Computed values

OH-bearing amorphous SiO2 in reconstructed form, with HF added at 4.1 per nm², recoil ejection of H2O from the surface, 0 K, 1.45 nm² cell, one trajectory, 1.048 eV kick of H2O as one unit along the outward surface normal, not covalently bound, H outermost; r2SCAN molecular dynamics (remark: may be off, as the trajectory didn't conserve energy well; a learned potential made the glass); upward displacement of the H2O after 16.3 fs: 0.53 Å; upward displacement of the H2O after 32.8 fs: 1.03 Å; upward displacement of the H2O after 50.8 fs: 1.52 Å; upward displacement of the H2O after 70.3 fs: 2.00 Å; upward displacement of the H2O after 92.8 fs: 2.51 Å; upward displacement of the H2O after 118.3 fs: 3.03 Å
β-Si3N4(0001) with 6.0 NH2 and 6.0 NH per nm², band of the antisymmetric N-H stretch of weakly hydrogen-bonded NH2 bonded to Si (5 modes per cell) at the reacting site after the step N-H* + MoF6 → N-MoF5* + HF, 1.5 nm² cell; PBEsol (remark: such values missed their lab check in r2SCAN+rVV10; other bonds also changed, which the equation doesn't show; the product may have lower forms); intensity-weighted average harmonic wavenumber: 3512 cm⁻¹
SiH3Cl* → SiH3* + Cl* over Si-terminated TaSi2(10-12) in the presence of 3.9 N(CH3)2 per nm², A = 1.53 nm²; harmonic transition-state theory on optB88-vdW//rev-vdW-DF2 (remark: the same calculation in rev-vdW-DF2 missed its lab check on clean surfaces' barriers; a pose with a barely broken bond is lower; an adsorbed state may be short-lived; the layer rearranges into a higher form than its reference, and a lower one may exist); log10 k_f(200 °C) in s⁻¹: -0.8; log10 k_f(300 °C) in s⁻¹: 1.2; log10 k_f(400 °C) in s⁻¹: 2.6
hydroxylated hexagonal La2O3(0001) with a surface OH concentration of 10.0 × 10¹⁴ cm⁻², O atom (in C7H12NOZr; bonded to H and Zr; accepting 2 H bonds from O) of the adsorbed product of the step O-Zr(C5H5)(NMe2)2* + H2O → O-Zr(C5H5)(NMe2)(OH)* + HNMe2 (earlier: ZrCp(NMe2)3 binds at O-H and loses NMe2 as HNMe2), at a coverage of 0.83/nm²; r2SCAN ΔSCF on r2SCAN+rVV10 geometries (remark: its lab check passed, but had no case like this; one of several forms of this termination; the surface is metastable, as it has a lower form; the product may have lower forms; a little less sure, as it converged slowly); E_B(O 1s) (adsorbate-free surface E_vac = 0, calibrated to one experimental line): 534.57 eV
gas-phase DEA channel CuCl(PF3) + e⁻ → CuCl⁻ + PF3; CCSD(T)//ωB97X-D3(BJ) (remark: not checked against measurements); thermodynamic energy threshold E_thr at 0 K: 0.41 eV
AsGa [No. 216], (111)[1-10] shear loading, all other σ_ij = 0; r2SCAN (remark: not checked against measurements); shear strain (engineering) at peak stress: 31.5 %
amorphous mixed oxide of indium, gallium and zinc in the atomic proportions 1:4:1, O atom (bonded to 1 In and 2 Ga; 3.57 Å from the defect) at interstitial H (charge -1; as a hydroxyl; nearest metals Zn at 2.4 Å, Ga at 2.5 Å, Zn at 2.6 Å, Ga at 2.6 Å and In at 3.1 Å); LAK on r2SCAN geometries (remark: such values missed their lab check; a learned potential made the glass; metals trap two of the electrons, and in HSE06 such forms are almost never as stable as charge +1; includes a lasting rearrangement of the glass); nuclear quadrupole coupling constant C_Q of ¹⁷O: 2.87 MHz
Ru [No. 194], W impurity on the (0001) surface, W adatom attached to the close-packed A step (square microfacet), one per 8.1 Å of step, unreconstructed vicinal (01-19) surface, alternating A and B steps, mean terrace width 10.5 Å; PBEsol (remark: converged only to about 0.04 eV); work function change relative to the clean surface: -0.09 eV
c-BN, native N interstitial (N_i), total magnetic moment 1 μB for q = 0 and 0 μB for q = -1; DD-r2SCAN; offset ΔQ of the potential energy curve minima for charge states 0 and -1: 0.64 amu^½ Å; max. atomic displacement, 0/-1: 0.07 Å
surface step Si3H8(ads) → SiH3SiH2(ads) + SiH3(ads) on Ni/Si-terminated NiSi(111) with a preadsorbed iPr-amd coverage of 1.3 nm⁻², 1.54 nm² cell, iPr-amd: N,N'-diisopropylacetamidinate; r2SCAN+rVV10//rev-vdW-DF2 (remark: the same calculation in rev-vdW-DF2 missed its lab check on clean surfaces' barriers; the layer rearranges into a higher form than its reference, and a lower one may exist; the clean surface's cell may differ in width); change in transition-state energy from the clean surface, with both energies relative to the gas: -0.07 eV
amorphous In-Zn oxide (In:Zn = 2:1), In atom (bonded to 5 O; 2.98 Å from the defect) at interstitial H (charge -1; as H on metal; nearest metals In at 1.9 Å, In at 2.0 Å, In at 2.2 Å, In at 3.0 Å and Zn at 3.3 Å); HSE06 on r2SCAN geometries (remark: such values missed their lab check, which had only other elements; a learned potential made the glass; usually not the lowest form at this charge; includes a lasting rearrangement of the glass); ¹¹⁵In quadrupolar coupling constant C_Q: 340 MHz
Ni substituting for Si at the (113) twin boundary in C54 TiSi2, 1.4 solute atoms per nm², with a the shortest axis and c the longest; r2SCAN + Landauer transport (remark: this method missed its lab check on pure metals' clean boundaries; may not be converged); change in specific resistance relative to the clean grain boundary: 0.15 fΩ m²; RA product: 1.82 fΩ m²; R̄: 52.3 %; Landauer conductance per unit area: 0.2867 ×10¹⁵ S/m²